Computed values

wurtzite GaN (0001) film sandwiched between short-circuited SrO-terminated SrVO3(001) electrodes, 8 cation planes thick, cubic perovskite SrVO3 strained to fit the film, abrupt single-domain model, at the interface that the polarization points toward | r2SCAN+rVV10 (remark: not checked against measurements; an electrode reconstructed) | areal density of contacts between gallium in the film and oxygen in the electrode 6.8 per nm² | minimum d(Ga–O) across the interface (film Ga, electrode O) 1.89 Å | avg. contact length, film Ga to electrode O 1.90 Å | areal density of contacts between gallium in the film and strontium in the electrode 20.5 per nm² | minimum d(Ga–Sr) across the interface (film Ga, electrode Sr) 2.87 Å | avg. contact length, film Ga to electrode Sr 3.37 Å
wurtzite GaN, Sr replacing Ga (Sr(Ga)), charge +1, spin 1, about Cs symmetry, nucleus: Ga with 4 N at 1.91 to 1.96 Å, 1.96 Å from the atom with the most spin, mean of 2 alike | r2SCAN on HSE06 geometries (remark: the isotropic part lacks core polarization; in a test radical the isotropic part was over 25% off the all-electron value) | A_iso(⁶⁹Ga) -41.2 MHz | Ga-69 dipolar hyperfine constant A_dip (A∥ = A_iso + 2A_dip) -0.97 MHz
bare, distorted (100) surface of cubic TaN, surface Ta atom (bonded to 5 N, and to N of the adsorbate; 0.5 Å below the adsorbate-free surface's top heavy atom; one of 3 alike) beside intact adsorbed ZrCp(NMe2)3, θ = 0.65 nm⁻² | r2SCAN ΔSCF on r2SCAN+rVV10 geometries (remark: its lab check passed, but had no case like this; the thin slab distorts; the surface is metastable, as it has a lower form; the slab is probably too thin, so it may be 0.4 eV off; its calibration, in a metal, may not carry over) | Ta 4f7/2 core-level binding energy (CLBE, Fermi-level reference, aligned to one measured peak) 23.95 eV
interstitial Mn atom in amorphous hydrogenated silicon carbonitride, a-SiCN:H, containing 39 at.% H, q = +2, E_F = E_g/2 above the VBM, average of the lowest-energy sites of all cells | r2SCAN meta-GGA (remark: not checked against measurements; the glass is a bond-switching model; the glass settled further in some cells) | dissolution energy relative to bulk Mn 2.90 eV | formation energy with μ_Mn set to the energy of an isolated Mn atom -0.32 eV
tetragonal SrTiO3 (I4/mcm), vacancy of Ti, net spin 1 μB at charge -3 and 0 μB at charge -4 | HISS (remark: one charge is never the lowest (negative U); depends on the cell's size; may include a distortion of the host itself; such values missed their lab check) | effective vibrational energy ħΩ of the charge -3 state along the -3/-4 configuration coordinate 32 meV | relaxation energy in charge state -4, from the equilibrium geometry of charge state -3 1.90 eV | S_HR in charge state -4, from the geometry of charge state -3 50 | effective vibrational energy ħΩ of the charge -4 state along the -3/-4 configuration coordinate 34 meV | photoluminescence linewidth at 0 K for recombination of a conduction-band electron with the defect in charge state -3 0.65 eV
amorphous In-Ga oxide (In:Ga = 2:1), O atom (bonded to 2 In and 2 Ga; 3.28 Å from the defect) at interstitial H (charge +1; as a hydroxyl; nearest metals In at 2.6 Å, In at 2.6 Å, In at 2.8 Å, Ga at 2.8 Å and Ga at 3.0 Å) | r2SCAN meta-GGA (remark: not checked against measurements; a learned potential made the glass; without the cell's charged background, about 0.2 eV higher per unit of positive charge; with the core hole its sign may differ) | initial-state O 1s core-level shift (CLS) from the mean O binding energy in the defect-free film 0.28 eV | initial-state O 1s core-level shift (CLS) from the same atom's binding energy in the pristine structure 0.20 eV
zinc-blende GaAs (F-43m), vacancy–Se defect pair (V(As)–Se(As)), total magnetic moment 0 μB for q = +2 and 1 μB for q = +1 | DD-r2SCAN (remark: one charge is never the lowest (negative U); the pair isn't bound at some charges; such values missed their lab check) | relaxation energy in charge state +2, from the equilibrium geometry of charge state +1 0.56 eV | relaxation energy in charge state +1, from the equilibrium geometry of charge state +2 0.52 eV
the reaction CH3CH(CH3)OH* → CH3CH(CH2)OH* + H* on Ru(0001) precovered with 2.9 PF3 per nm², 1.02 nm² cell | harmonic transition-state theory on optB88-vdW//rev-vdW-DF2 (remark: the same calculation in rev-vdW-DF2 missed its lab check on clean surfaces' barriers; may be too fast, as any rise to the separated fragments isn't counted) | log10 of the forward rate coefficient in s⁻¹ at 200 °C 5.8 | log10 of the forward rate coefficient in s⁻¹ at 300 °C 6.9 | log10 of the forward rate coefficient in s⁻¹ at 400 °C 7.6
gaseous GeMe2(CF3), name: dimethyl(trifluoromethyl)germanium | binary-encounter-Bethe (BEB) theory on G0W0 levels//ωB97X-D3(BJ) (remark: not checked against measurements) | electron-impact ionization rate constant (Maxwellian EEDF, T_e = 2 eV) 3e-16 m³/s | electron-impact ionization rate constant (Maxwellian EEDF, T_e = 3 eV) 2.3e-15 m³/s | electron-impact ionization rate constant (Maxwellian EEDF, T_e = 5 eV) 1.6e-14 m³/s | electron-impact ionization rate constant (Maxwellian EEDF, T_e = 10 eV) 8.7e-14 m³/s
RuSi (Pm-3m), one-dimensional strain normal to (100), laterally clamped | r2SCAN meta-GGA | longitudinal stiffness coefficient in the linear elastic regime 543 GPa
adsorbed SF6 on hydroxylated bixbyite-type Y2O3(111), 3.1 bridging OH/nm², 0.52 intact molecules per nm² | r2SCAN+rVV10 (remark: at best metastable, as a reacted form is lower in r2SCAN+rVV10) | deformation energy of the substrate 0.00 eV | adsorbate preparation energy 0.01 eV | interaction term of the adsorption energy, with adsorbate and surface in their deformed geometries -0.47 eV | nonlocal dispersion contribution to the adsorption energy -0.28 eV
N2/Rh(111) precovered with hfac at a density of 1.3 nm⁻², 1.57 nm² cell, hfac: hexafluoroacetylacetonate | r2SCAN+rVV10//rev-vdW-DF2 (remark: the same calculation in rev-vdW-DF2 missed its lab check on clean surfaces; the slab's lower magnetic state isn't used) | E_ads (negative if bound) -0.83 eV
cleavage of the Si–N bond of the silicon nitride cluster model SiF3-N(SiH3)2 by HF in aqueous solution, extra explicit waters: 6, etchant: 1 M, mechanism: associative | ωB97M-V/SMD//B3LYP-D4 (remark: this method missed its lab check) | electronic energy of the first intermediate (adduct) relative to the separated reactants -88.5 kJ mol⁻¹ | second-transition-state electronic energy ΔE measured from the isolated reactants (Si–O bond making) -63.8 kJ mol⁻¹ | electronic energy ΔE of intermediate 2 (adduct) referenced to the free reactants -81.0 kJ mol⁻¹ | electronic energy of TS3 (2 H transfers) relative to the separated reactants -59.9 kJ mol⁻¹ | electronic energy of adduct INT3 minus the sum of the electronic energies of the isolated reactants -116.7 kJ mol⁻¹ | electronic energy of TS4 (H transfer) relative to the separated reactants -102.9 kJ mol⁻¹
hydroxylated rutile SnO2(110) with 4.7 terminal and 4.7 bridging OH groups per nm², reaction O-H* + SnH4 → O-SnH3* + H2 (first ligand exchange), surface cell area 1.29 nm² | HSE06-D3(BJ)//r2SCAN+rVV10 (remark: not checked against measurements; sensitive to the slab's thickness) | precursor-state adsorption energy before reaction (negative = bound) -0.39 eV | energy of the separated products relative to the separated reactants -0.17 eV | reaction energy at the most stable site found, from separated reactants to separated products -0.35 eV | product-complex energy relative to the separated reactants (products adsorbed, not yet desorbed) -0.26 eV | energy required to desorb the gaseous product 0.09 eV
amorphous oxide of Ga and Zn in the atomic ratio 1:2, O atom (bonded to 2 Ga and 1 Zn; 3.74 Å from the defect) at an O vacancy with one H 2.4 Å away (charge -1; as H on metal; the missing O was bonded to 1 Ga and 3 Zn; the metals nearest to the vacant site are Zn at 1.6 Å, Ga at 1.8 Å, Zn at 2.0 Å, Zn at 2.5 Å and Zn at 3.5 Å) | r2SCAN meta-GGA (remark: such values missed their lab check; a learned potential made the glass; metals trap two of the electrons, and in HSE06 such forms are almost never as stable as charge +1) | ¹⁷O quadrupole coupling C_Q (eQV_zz/h) 5.09 MHz | electric-field-gradient (EFG) asymmetry η 0.43
bixbyite In2O3 (Ia-3), Ca replacing In (Ca(In)), +1 charge state on the C2 indium site, excluding phonon scattering by free carriers | PBEsol (partly with r2SCAN force constants) + T-matrix and Boltzmann transport (remark: the same calculation in r2SCAN missed its lab check on dopants that give free carriers; the defect's scattering is probably a little low) | n_defect for a 10% reduction in κ_L at room temperature 5.2e+19 per cm³ | n_defect for a 50% reduction in κ_L at room temperature 8.6e+20 per cm³
adsorbate-free Cu(111), N atom (bonded to 2 C and Ge; N-C 1.47 to 1.48 Å, N-Ge 1.89 Å) of intact adsorbed Ge(NMe2)4, θ = 1.14 nm⁻² | RPBE ΔSCF on r2SCAN+rVV10 geometries (remark: its lab check passed, but had no case like this; the hole is probably overscreened in this small cell) | N 1s core-level binding energy (CLBE, Fermi-level reference, aligned to one measured peak) 399.31 eV
AlI3 adsorbed on Al/Ir-terminated IrAl(110) precovered with 9.8 F per nm², 1.02 nm² cell | optB88-vdW//rev-vdW-DF2 (remark: the same calculation in rev-vdW-DF2 missed its lab check on clean surfaces; the surface itself rearranges; the layer rearranges into a higher form than its reference, and a lower one may exist; an adsorbate has partly split; it may split as it lands; a ligand has nearly left the adsorbed molecule; the layer has a lower arrangement that the search missed; the search may have missed a lower arrangement of the layer; may include a further rebuilding of the surface) | E_ads (negative if bound) -3.28 eV
GaSb (F-43m) with Ge on 1.56% of the Ga sites (2.7×10²⁰ cm⁻³), periodic array of neutral dopants, at the undoped r2SCAN+rVV10 lattice, no spin-orbit coupling | LAK on r2SCAN geometries (remark: not checked against measurements) | penetration of the Fermi level into the rigid conduction band of the undoped host filled with as many electrons 0.349 eV | Fermi-level DOS of the undoped crystal in the rigid-band approximation (RBA) at the same electron density n 2e+21 per eV per cm³
gaseous BH(iPr)2, name: diisopropylborane | binary-encounter-Bethe (BEB) theory on Hartree-Fock orbitals with an ωB97M-V threshold (remark: not checked against measurements) | electron impact energy at maximum σ_ion 74 eV
bare Ge(100), with buckled dimers (p(2×2)), band of the Ge-Cl stretch of Cl bonded to Ge (one mode per cell) at the reacting site before the step MoO2Cl* → MoO2* + Cl* (earlier: MoO2Cl2 dissociates at its bond to Cl), 1.3 nm² cell | rev-vdW-DF2 (remark: not checked against measurements) | I_IR per cell (E ⊥ surface) 4.6 km/mol
hydroxylated hexagonal La2O3(0001) with a surface OH concentration of 10.0 × 10¹⁴ cm⁻², O atom (in CHO2; bonded to C, and to La of the surface; accepting 3 H bonds from O) of reacted HCOOH (split into CHO2 (on La) and H (on O)), θ = 0.83 nm⁻² | r2SCAN ΔSCF on r2SCAN+rVV10 geometries (remark: not checked against measurements; one of several forms of this termination; the surface is metastable, as it has a lower form; other products may be lower; a little less sure, as it converged slowly) | O 1s BE shift (reference: O attached to C in HCOOH vapor) -3.71 eV | O 1s BE shift due to final-state effects, referenced to O bound to C in HCOOH vapor -1.98 eV
amorphous In-Zn oxide (In:Zn = 1:3), O atom (neighbours Zn at 1.95 Å (which has 4 O), Zn at 2.12 Å (4 O), In at 2.19 Å (5 O), In at 2.35 Å (6 O); 2.2 Å from the defect) at an O vacancy (charge +2; the missing O was bonded to 1 In and 4 Zn; nearest metals Zn at 2.0 Å, Zn at 2.1 Å, Zn at 2.3 Å, In at 2.4 Å and Zn at 3.0 Å) | r2SCAN ΔSCF (remark: not checked against measurements; a learned potential made the glass; includes a lasting rearrangement of the glass; without the cell's charged background, about 0.2 eV higher per unit of positive charge) | O 1s core-level binding energy shift relative to the O average in the defect-free film 0.07 eV
bromine-modified silicon (100) (starting surface: clean, p(2×2) asymmetric dimers, amount added: 1.7 atoms/nm²), recoil ejection of Br from the surface, topmost Br, bonded to 1 surface Si atom, initial velocity along the outward normal, 1.18 nm² supercell, T = 0 K | r2SCAN meta-GGA (remark: Bader's method divides the host's own bonds unreliably) | average Bader charge on the bonded Si neighbours prior to recoil 0.53 e